Computed values

Compound  Space group  Method  Density-of-states mass of the n side's electrons [mₑ]  Computed excess of its least direct gap over that gap [eV]
cassiterite (SnO2)  -  HSE06 with spin-orbit coupling  0.24  0.00
Ca4LiB3N6  No. 229  HSE06 with spin-orbit coupling  0.41  0.84
ordered CuIn0.5Al0.5Se2  No. 82  HSE06 with spin-orbit coupling  0.18  0.00
antiperovskite BiCa3N  -  HSE06 with spin-orbit coupling  0.52  0.00
MgCaS2  No. 166  HSE06 with spin-orbit coupling  1.10  0.89
ZnO  -  HSE06 with spin-orbit coupling  0.26  0.00
InGeSe3  No. 162  HSE06 with spin-orbit coupling  0.19  0.20
FeSi4P4  P1  HSE06 with spin-orbit coupling  0.93  0.33